First-principles data

ordered KCaI2.5Br0.5 [P1, No. 1] was studied in PBEsol, where its GH equals 4.32 GPa, its Young's modulus (Voigt–Reuss–Hill average) equals 11.74 GPa, its maximum phonon frequency at Γ (simulation cell) equals 198.4 cm^-1, its energy relative to the composition-weighted average of KCaBr3 and KCaI3 in their R-3 forms equals 2.856 meV atom⁻¹, its VRH Poisson's ratio equals 0.358 and its longitudinal acoustic velocity (polycrystalline average) equals 2.381 km s⁻¹.
AlCuMo [P4/nmm, No. 129] was studied in HISS, where its calculated band gap equals 0.00 eV.